Computed values

BaIrGe₂ (space group #166) was studied in MACE-MPA-0 (machine-learned potential), where its single-crystal elastic constant C44 equals 35.97 GPa, its Poisson's ratio from the Hill-averaged bulk and shear moduli equals 0.376, its longitudinal wave speed c_L in a polycrystal equals 3.571 km/s, its transverse elastic wave velocity in the polycrystal equals 1.594 km/s and its θ_D from the mean sound velocity equals 186.5 K.

ordered Sr₁.₇₅Ca₀.₂₅As (space group #160) (on the lattice of Sr7CaP4) was studied in HISS, where its theoretical energy gap equals 0.00 eV.

Within TASK, MgCuP (space group F-43m) is found to have an electron band mass of 0.40 m0.

CaSnF₆ (space group #149) was studied in r2SCAN, where its lowest zone-center optical phonon frequency (negative if imaginary) equals 82.19 cm-1, its average ε_∞ equals 2.037, its n_∞ (orientational average) equals 1.427 and its Δn (n_e − n_o) equals 0.020.

SnCdSeTe (space group #6) (on the lattice of SnZnSeTe) was studied in optB88-vdW, where its theoretical energy gap equals 0.00 eV.

Within r2SCAN+D4, AlPS₄ (aluminum thiophosphate) (space group #82) (-3% biaxial strain in the (001) plane, other dimensions held) is found to have a theoretical smallest direct gap of 3.010 eV.

Within LDA, LaAgNiZn (space group #160) is found to have a density of states within about 0.2 eV of the Fermi energy of 0.628 states/eV per atom and a ⟨v_F⟩ of 4.160 10⁵ m/s.

KInCl₂ (space group #166) was studied in PET-OMat-S (machine-learned potential), where its lowest zone-center optical phonon frequency (negative if imaginary) equals -63.25 cm-1.

Within HSE06, Ag₄Sn₂Se₃STe₂ (space group #1) is found to have a theoretical energy gap of 0.92 eV.

Cd₂MnI₆ (space group #162) was studied in rVV10, where its B_0 equals 21 GPa.

Within r2SCAN, Cd₂Zn₂SeTe₃ (space group #115) is found to have a lowest zone-center optical phonon frequency (negative if imaginary) of 31.21 cm-1.

Within r2SCAN, RhZnSn (space group #216) (on the lattice of AgZnSn) is found to have a λ of 0.647 and a mean free path l_e of conduction electrons at 300 K of 5.973 nm.